Simulation summary

When the (100) tetragonal barium samarium platinum oxide BaSm2PtO5 surface (P4/mbm, No. 127) (Sm termination above 2 O, from the bulk band edges) is calculated with r2SCAN meta-GGA (remark: The ionisation energy lies outside the usual range, so it may be wrong; 4f levels left out), the electron affinity is -1.43 eV.

When the (011) surface of NiRu3Al4 (Pmmm) (ending in NiAl over RuAl) is calculated with r2SCAN meta-GGA, the work function is 4.19 eV.

We ran r2SCAN meta-GGA on copper dissolved at low concentration in tetragonal intermetallic TiW7 (P4/mmm, No. 123) (remark: it replaces W; with a chemical potential of -0.03 eV for the replaced atom) and found that its heat of solution from its element is 1.74 eV.

We ran r²SCAN with HSE06 band edges on the N(O) defect in trigonal AlO6ScTe (P-31c, No. 163) (under the most favorable growth conditions for the defect) and found that its formation energy with Fermi level at valence band top (charge +3) is 0.41 eV, its formation energy with Fermi level at valence band top (charge +2) is 1.31 eV, its formation energy with Fermi level at valence band top (charge 0) is 4.20 eV and its formation energy with Fermi level at valence band top (charge -1) is 7.11 eV.